Computed values

* Hf2TaNbN4 (No. 156): MACE-MPA-0 (machine-learned potential) ΔEf -1.4 eV per atom
* Ba2CdO3 (No. 71): hybrid DFT (HSE06) mean atomic volume 18 Å³/atom